Simulation summary

[ωB97M-V/SMD//B3LYP-D4 with 12 explicit outer waters] aqueous equilibrium [CeF6]²⁻ + F⁻ ⇌ [CeF7]³⁻ (remark: this method missed its lab check; the method's mean absolute error on like measurements is 1.8 log units): log10 of the binding constant at 25 °C = 0.7, standard Gibbs energy of reaction at 25 °C = -3.9 kJ/mol
[LC-ωPBE-D3(BJ)/SMD//B3LYP-D4 with no outer waters] reaction [VF2(H2O)4]⁺ + F⁻ ⇌ [VF3(H2O)3] + H2O in aqueous solution (remark: the same calculation in ωB97M-V/SMD missed its lab check; the method's mean absolute error on like measurements is 8.8 log units): log10 of the binding constant at 25 °C = 18.1
[PBE0-D3(BJ)/SMD//B3LYP-D4 with no outer waters] solution-phase equilibrium HO2⁻ + [Pb(H2O)6]²⁺ ⇌ [Pb(HO2)(H2O)4]⁺ + 2 H2O (solvent: water), ligand, in any protonation state: peroxide (remark: the same calculation in ωB97M-V/SMD missed its lab check; the method's mean absolute error on like measurements is 8.8 log units): log10 of the binding constant at 25 °C = 12.5
[r2SCAN-D4/SMD//B3LYP-D4 with 12 explicit outer waters] reaction [VO(H2O)5]²⁺(aq) + Cl⁻(aq) ⇌ [VOCl(H2O)4]⁺(aq) + H2O (remark: the same calculation in ωB97M-V/SMD missed its lab check; the method's mean absolute error on like measurements is 1.9 log units; a structure keeps a stray imaginary mode): log10 of the binding constant at 25 °C = -0.8
[ωB97M-V/SMD//B3LYP-D4 with 12 explicit outer waters plus a DLPNO-CCSD(T) correction found without them] solution-phase equilibrium C3H6NO3⁻ + [Zn(H2O)6]²⁺ ⇌ [Zn(C3H6NO3)(H2O)4]⁺ + 2 H2O (solvent: water), ligand, in any protonation state: L-serinate (remark: the same calculation in ωB97M-V/SMD missed its lab check; the method's mean absolute error on like measurements is 2.3 log units): log10 of the binding constant at 25 °C = 8.6
[DLPNO-CCSD(T)/CBS//B3LYP-D4 plus ωB97M-V/SMD solvation with no outer waters] reaction of [Zn(H2O)6]²⁺ with C2H2N3⁻ in water to give [Zn(C2H2N3)(H2O)5]⁺ and H2O, ligand, in any protonation state: 1,2,3-triazole (remark: the same calculation in ωB97M-V/SMD missed its lab check; the method's mean absolute error on like measurements is 9.5 log units): log10 of the binding constant at 25 °C = 8.3
[PBE0-D3(BJ)/SMD//B3LYP-D4 with no outer waters] replacement of H2O in [SbF3(H2O)2] by F⁻ to form [SbF4(H2O)]⁻ in aqueous solution (remark: the same calculation in ωB97M-V/SMD missed its lab check; the method's mean absolute error on like measurements is 8.8 log units): log10 of the binding constant at 25 °C = 13.4
[ωB97M-V/SMD//B3LYP-D4 with no outer waters] the aqueous equilibrium [Ca(H2O)9]²⁺ + C2H3O2⁻ ⇌ [Ca(C2H3O2)(H2O)6]⁺ + 3 H2O, ligand, in any protonation state: acetate (remark: this method missed its lab check; the method's mean absolute error on like measurements is 8.1 log units): log10 of the binding constant at 25 °C = 8.7, standard Gibbs energy of reaction at 25 °C = -49.6 kJ/mol
[LC-ωPBE-D3(BJ)/SMD//B3LYP-D4 with no outer waters] [Ru(NH2OH)(H2O)5]²⁺(aq) + NH2OH(aq) ⇌ [Ru(NH2OH)2(H2O)4]²⁺(aq) + H2O, ligand, in any protonation state: hydroxylamine (remark: the same calculation in ωB97M-V/SMD missed its lab check; the method's mean absolute error on like measurements is 8.8 log units): log10 of the binding constant at 25 °C = 9.0
[ωB97M-V/C-PCM//B3LYP-D4 with no outer waters] the aqueous equilibrium [Mg(H2O)6]²⁺ + F⁻ ⇌ [MgF(H2O)5]⁺ + H2O (remark: the same calculation in ωB97M-V/SMD missed its lab check): log10 of the binding constant at 25 °C = 16.1
[PBE0-D3(BJ)/SMD//B3LYP-D4 with 12 explicit outer waters] the aqueous equilibrium [SnF(H2O)5]³⁺ + F⁻ ⇌ [SnF2(H2O)4]²⁺ + H2O (remark: the same calculation in ωB97M-V/SMD missed its lab check; the method's mean absolute error on like measurements is 2.2 log units): log10 of the binding constant at 25 °C = 7.6
[r2SCAN-D4/SMD//B3LYP-D4 with no outer waters] aqueous complexation of the [Ag(H2O)5]⁺ cation by the C2H4NO2⁻ anion to produce [Ag(C2H4NO2)(H2O)3] + 2 H2O, ligand, in any protonation state: glycinate (remark: the same calculation in ωB97M-V/SMD missed its lab check; the method's mean absolute error on like measurements is 8.8 log units; a structure keeps a stray imaginary mode): log10 of the binding constant at 25 °C = 8.8
[PBE0-D3(BJ)/SMD//B3LYP-D4 with no outer waters] reaction [MnCl(H2O)5]²⁺(aq) + Cl⁻(aq) ⇌ [MnCl2(H2O)4]⁺(aq) + H2O (remark: the same calculation in ωB97M-V/SMD missed its lab check; the method's mean absolute error on like measurements is 8.8 log units): log10 of the binding constant at 25 °C = 13.5
[ωB97M-V/C-PCM//B3LYP-D4 with no outer waters] formation of [Pb(HO2)3]⁻ from [Pb(HO2)(H2O2)(OH)] and HO2⁻ in aqueous solution with release of H2O, ligand, in any protonation state: peroxide (remark: the same calculation in ωB97M-V/SMD missed its lab check): log10 of the binding constant at 25 °C = 14.3
[ωB97M-V/SMD//B3LYP-D4 with no outer waters] reaction [NiCl(H2O)5]⁺ + Cl⁻ ⇌ [NiCl2(H2O)4] + H2O in aqueous solution (remark: this method missed its lab check; the method's mean absolute error on like measurements is 8.1 log units): log10 of the binding constant at 25 °C = 5.3, standard Gibbs energy of reaction at 25 °C = -30.2 kJ/mol
[ωB97M-V/SMD//B3LYP-D4 with no outer waters] the aqueous equilibrium [GeCl4] + Cl⁻ + H2O ⇌ [GeCl5(H2O)]⁻ (remark: this method missed its lab check; the method's mean absolute error on like measurements is 8.1 log units): log10 of the binding constant at 25 °C = 0.6, standard Gibbs energy of reaction at 25 °C = -3.5 kJ/mol